α-FeMoO4 (C2/m); r²SCAN+U; hole effective mass at 14° from the normal to the bc plane 11 m_0; hole effective mass along b 11 m_0; m* of holes at 14° from the c-axis 13 m_0
C₁₆H₁₄IN₃O₂ (P1); r²SCAN+rVV10 shifted to the HSE06 gap; zero-frequency electronic refractive index 1.84; high-frequency relative permittivity 3.40; real part of the complex refractive index at 589 nm 1.91; zero-frequency electronic birefringence Δn(0) 0.400; refractive-index anisotropy at 589 nm 0.463; Abbe no. 18